First-principles data

We ran PET-OMAD-S (machine-learned potential) on HfTiCN (#160) (+0.75% shear strain between [1-100] and [0001]) and found that its ΔE vs. the undeformed cell is 0.380 meV atom⁻¹ and its shear stress τ is 1.478 GPa. We ran PET-MAD-S 1.6 (machine-learned potential) on a freestanding sheet of Pb5CdO6 (+0.5% uniaxial strain in its plane, at right angles to a shortest lattice vector) and found that its ΔE vs. the undeformed cell is 0.022 meV atom⁻¹ and its σ2D (uniaxial, tensile positive) is 0.040 N/m. When HfCd2 (P63/mmc) (+2% biaxial strain in the (0001) plane) is calculated with PET-MAD-S 1.6 (machine-learned potential), the ΔE vs. the undeformed cell is 10.18 meV atom⁻¹ and the half-trace of the in-plane stress tensor (compression negative) is 3.845 GPa. When TiSiO4 (#65) (+2% biaxial strain in the (001) plane, other dimensions held) is calculated with DFT-PBE, the ΔE vs. the undeformed cell is 9.977 meV atom⁻¹ and the half-trace of the in-plane stress tensor (compression negative) is 8.525 GPa. When PtZrS4 (#12) (+0.75% biaxial strain in the (100) plane) is calculated with PBE+D3(BJ), the ΔE vs. the undeformed cell is 0.897 meV atom⁻¹ and the half-trace of the in-plane stress tensor (compression negative) is 1.016 GPa. We ran SevenNet-l3i5 (machine-learned potential) on Hf3P2S3 (#189) (+2.4% uniaxial strain along [11-20]) and found that its ΔE vs. the undeformed cell is 5.469 meV atom⁻¹ and its uniaxial stress (tension positive) is 3.768 GPa. We ran PET-OMat-S (machine-learned potential) on Co2RhRu (#156) (-1.5% biaxial strain in the (0001) plane) and found that its ΔE vs. the undeformed cell is 8.535 meV atom⁻¹ and its half-trace of the in-plane stress tensor (compression negative) is -7.486 GPa. We ran PET-OMat-S+D3(BJ) (machine-learned potential) on Ti3SiO8 (#12) (-1% biaxial strain in the (001) plane) and found that its ΔE vs. the undeformed cell is 2.292 meV atom⁻¹ and its half-trace of the in-plane stress tensor (compression negative) is -3.858 GPa. We ran DFT-PBEsol on AlCd2AgS4 (#31) (+1% biaxial strain in the (001) plane) and found that its ΔE vs. the undeformed cell is 1.259 meV atom⁻¹ and its half-trace of the in-plane stress tensor (compression negative) is 0.995 GPa. When NbScSr2O6 (#38) (+3% biaxial strain in the (010) plane) is calculated with WC, the ΔE vs. the undeformed cell is 19.72 meV atom⁻¹ and the half-trace of the in-plane stress tensor (compression negative) is 7.364 GPa. When BiSb3Se2Te4 (#160) (-1.5% biaxial strain in the (0001) plane) is calculated with PBE+D3(BJ), the ΔE vs. the undeformed cell is 3.420 meV atom⁻¹ and the half-trace of the in-plane stress tensor (compression negative) is -1.212 GPa. We ran DFT-PBEsol on Zr2SrBaO6 (#38) (+3% biaxial strain in the (010) plane) and found that its ΔE vs. the undeformed cell is 22.52 meV atom⁻¹ and its half-trace of the in-plane stress tensor (compression negative) is 7.838 GPa. We ran GFN1-xTB (tight binding) on α-Si3N4 (-1.5% biaxial strain in the (10-10) plane, other dimensions held) and found that its ΔE vs. the undeformed cell is 7.256 meV atom⁻¹ and its half-trace of the in-plane stress tensor (compression negative) is -7.023 GPa. We ran PET-OMat-S (machine-learned potential) on eta2-CuAl (+2.4% biaxial strain in the (100) plane) and found that its ΔE vs. the undeformed cell is 10.24 meV atom⁻¹ and its half-trace of the in-plane stress tensor (compression negative) is 4.709 GPa. When ScBiAu2O4 (#164) (+0.75% biaxial strain in the (0001) plane) is calculated with DFT-PBEsol, the ΔE vs. the undeformed cell is 0.550 meV atom⁻¹ and the half-trace of the in-plane stress tensor (compression negative) is 0.871 GPa. When ordered Ge1.5Si1.5N4 (#146) (-3.6% uniaxial strain along [0001], other dimensions held) is calculated with MACE-MPA-0 (machine-learned potential), the ΔE vs. the undeformed cell is 19.76 meV atom⁻¹ and the uniaxial stress (tension positive) is -16.89 GPa. When RuLaSrBaO6 (#146) (-4.5% biaxial strain in the (0001) plane) is calculated with SevenNet-l3i5+D3(BJ) (machine-learned potential), the ΔE vs. the undeformed cell is 20.39 meV atom⁻¹ and the half-trace of the in-plane stress tensor (compression negative) is -4.611 GPa. When Cs3Sb2I9 (#164) (+0.8% biaxial strain in the (0001) plane) is calculated with DFT-PBE, the ΔE vs. the undeformed cell is 0.256 meV atom⁻¹ and the half-trace of the in-plane stress tensor (compression negative) is 0.109 GPa. We ran CHGNet 0.3.0 (machine-learned potential) on CuGe3Te4 (#65) (+1.6% uniaxial strain along [001]) and found that its ΔE vs. the undeformed cell is 0.412 meV atom⁻¹ and its uniaxial stress (tension positive) is 0.326 GPa. When K2GeF6 (P-3m1) (+1% uniaxial strain along [0001]) is calculated with DFT (r2SCAN), the ΔE vs. the undeformed cell is 0.007 meV atom⁻¹ and the uniaxial stress (tension positive) is 0.497 GPa. We ran DFT (r2SCAN) on Cu2SrO2 (#141) (+2% biaxial strain in the (110) plane, other dimensions held) and found that its ΔE vs. the undeformed cell is 7.317 meV atom⁻¹ and its half-trace of the in-plane stress tensor (compression negative) is 4.085 GPa. When Mn4TaSc (#187) (+1.6% biaxial strain in the (0001) plane) is calculated with PET-OMat-S (machine-learned potential), the ΔE vs. the undeformed cell is 4.967 meV atom⁻¹ and the half-trace of the in-plane stress tensor (compression negative) is 3.496 GPa. We ran DFT (LDA) on Ge4STe3 (Pm) (+1.5% biaxial strain in the (010) plane) and found that its ΔE vs. the undeformed cell is 2.861 meV atom⁻¹ and its half-trace of the in-plane stress tensor (compression negative) is 1.373 GPa. We ran optB88-vdW on Se (P3121) (+1% uniaxial strain along [0001]) and found that its ΔE vs. the undeformed cell is 0.494 meV atom⁻¹ and its uniaxial stress (tension positive) is 0.584 GPa.